OsAl in Pm-3m, free-standing 1.82 nm thick (111) film, 21 atomic layers, both faces Al-terminated, 300 K, current along [10-1], by projection on atomic spheres by r2SCAN meta-GGA -> fraction of the ballistic conductance carried by layer 7 from the top (Al) 0.2 %, fraction of the ballistic conductance carried by layer 8 from the top (Os) 9.0 %, fraction of the ballistic conductance carried by layer 9 from the top (Al) 0.2 %, fraction of the ballistic conductance carried by layer 10 from the top (Os) 8.9 %, fraction of the ballistic conductance carried by layer 11 from the top (Al) 0.3 %
IrAl in Pm-3m, free-standing 2.44 nm diameter [100] nanowire, 104 atoms per repeat, as Al52Ir52, 300 K, current along the wire, by projection on atomic spheres by r2SCAN meta-GGA -> relative contribution of under-coordinated atoms to the ballistic conductance 61.0 %
Al$_3$Ir in P6$_3$/mmc, freestanding (0001) thin film (t = 3.1 nm), 24-atomic-layer slab, both surfaces Al-terminated and cut 1.32 Å above the next Al/Ir layer, T = 300 K, transport along [11$\bar{2}$0], projected onto atomic spheres by r2SCAN meta-GGA (remark: magnetic here, unlike the bulk, perhaps spuriously) -> fraction of the ballistic conductance carried by layer 7 from the top (Al) 0.7 %, proportion of the total ballistic conductance G$_{bal}$ on the Al and Ir atoms of plane 8 from the top 8.1 %, fraction of the ballistic conductance carried by layer 9 from the top (Al) 0.9 %, fraction of the ballistic conductance carried by layer 10 from the top (Al) 0.9 %, proportion of the total ballistic conductance G$_{bal}$ on the Al and Ir atoms of plane 11 from the top 9.1 %, fraction of the ballistic conductance carried by layer 12 from the top (Al) 1.0 %
gold in Fm$\bar{3}$m, freestanding (111) thin film (t = 5 nm), 21 atomic layers thick, [10$\bar{1}$] transport at 300 K, states projected onto atom-centered spheres by r2SCAN meta-GGA -> layer-resolved ballistic conductance fraction (layer 19 from the top) 4.7 %, layer-resolved ballistic conductance fraction (layer 20 from the top) 4.7 %, layer-resolved ballistic conductance fraction (layer 21 from the top) 5.1 %
AlSc in Pm$\bar{3}$m, freestanding (110) thin film (t = 2.39 nm), 10 atomic layers thick, [001] transport at 300 K, states projected onto atom-centered spheres by r2SCAN meta-GGA -> proportion of the total ballistic conductance G$_{bal}$ on the Al and Sc atoms of plane 1 from the top 12.3 %, proportion of the total ballistic conductance G$_{bal}$ on the Al and Sc atoms of plane 2 from the top 12.1 %, proportion of the total ballistic conductance G$_{bal}$ on the Al and Sc atoms of plane 3 from the top 9.3 %, proportion of the total ballistic conductance G$_{bal}$ on the Al and Sc atoms of plane 4 from the top 7.7 %, proportion of the total ballistic conductance G$_{bal}$ on the Al and Sc atoms of plane 5 from the top 8.6 %
platinum in Fm$\bar{3}$m, freestanding (111) thin film (t = 1.13 nm), 5 atomic layers thick, top surface covered by an ordered hydrogen overlayer at 7.5 atoms nm⁻², T = 300 K, current ∥ [10$\bar{1}$], from atomic-sphere projections by DFT (PBEsol) -> G$_{ads}$/G$_{total}$ (ballistic, adsorbed H) 0.1 %, layer-resolved ballistic conductance fraction (layer 1 from the top) 14.8 %, layer-resolved ballistic conductance fraction (layer 2 from the top) 20.4 %, layer-resolved ballistic conductance fraction (layer 3 from the top) 21.4 %, layer-resolved ballistic conductance fraction (layer 4 from the top) 23.6 %, layer-resolved ballistic conductance fraction (layer 5 from the top) 19.7 %
Nb in Im-3m, free-standing 3.99 nm thick (110) film, 17 atomic layers, 300 K, current along [1-1-1], by projection on atomic spheres by r2SCAN meta-GGA (remark: a lower magnetic state may have been missed) -> layer-resolved ballistic conductance fraction (layer 7 from the top) 6.1 %, layer-resolved ballistic conductance fraction (layer 8 from the top) 6.2 %, layer-resolved ballistic conductance fraction (layer 9 from the top) 6.2 %
iridium monosilicide in Pnma, freestanding (101) thin film (t = 1.66 nm), 24-atomic-layer slab, Ir-terminated on both sides, unrelaxed spacing of 0.21 Å to the subsurface Si layer, T = 300 K, transport along [010], projected onto atomic spheres by r2SCAN meta-GGA (remark: magnetic here, unlike the bulk, perhaps spuriously; functionals differ widely on its moments) -> fraction of the ballistic conductance carried by layer 1 from the top (Ir) 10.3 %, fraction of the ballistic conductance carried by layer 2 from the top (Si) 0.8 %, fraction of the ballistic conductance carried by layer 3 from the top (Si) 0.7 %, fraction of the ballistic conductance carried by layer 4 from the top (Si) 0.5 %, fraction of the ballistic conductance carried by layer 5 from the top (Si) 0.6 %, fraction of the ballistic conductance carried by layer 6 from the top (Ir) 13.0 %
purple plague in Fm$\bar{3}$m, freestanding (110) thin film (t = 0.85 nm), 4 atomic layers thick, [1$\bar{1}$0] transport at 300 K, states projected onto atom-centered spheres by r2SCAN meta-GGA -> proportion of the total ballistic conductance G$_{bal}$ on the Al and Au atoms of plane 1 from the top 27.6 %, proportion of the total ballistic conductance G$_{bal}$ on the Al and Au atoms of plane 2 from the top 22.4 %
zirconium trialuminide in I4/mmm, freestanding (101) thin film (t = 0.83 nm), D0_23 structure, 17-layer slab, both surfaces Al-terminated, cut plane 0.49 Å above the next Al layer, T = 300 K, current along [010], projected onto atomic spheres by r2SCAN meta-GGA -> fraction of the ballistic conductance carried by layer 1 from the top (Al) 4.1 %, fraction of the ballistic conductance carried by layer 2 from the top (Al) 3.9 %, fraction of the ballistic conductance carried by layer 3 from the top (Al) 2.4 %, fraction of the ballistic conductance carried by layer 4 from the top (Zr) 19.5 %, fraction of the ballistic conductance carried by layer 5 from the top (Al) 2.2 %, fraction of the ballistic conductance carried by layer 6 from the top (Zr) 13.8 %
cobalt in P6$_3$/mmc, freestanding (11$\bar{2}$0) thin film (t = 1.84 nm), 15 atomic layers thick, [0001] transport at 300 K, states projected onto atom-centered spheres by DFT (PBEsol) (remark: a lower magnetic state may have been missed) -> layer-resolved ballistic conductance fraction (layer 1 from the top) 5.8 %, layer-resolved ballistic conductance fraction (layer 2 from the top) 5.9 %, layer-resolved ballistic conductance fraction (layer 3 from the top) 6.8 %, layer-resolved ballistic conductance fraction (layer 4 from the top) 6.7 %, layer-resolved ballistic conductance fraction (layer 5 from the top) 6.8 %, layer-resolved ballistic conductance fraction (layer 6 from the top) 7.3 %
ditantalum nitride in P$\bar{3}$m1, freestanding (10$\bar{1}$0) thin film (t = 1.24 nm), 14-layer slab, Ta-terminated on both sides, outermost Ta–Ta interlayer spacing 0.89 Å before relaxation, transport along [1$\bar{2}$10] at 300 K, projected onto atomic spheres by r2SCAN meta-GGA (remark: magnetic here, unlike the bulk, perhaps spuriously; functionals differ widely on its moments) -> fraction of the ballistic conductance carried by layer 7 from the top (Ta) 8.1 %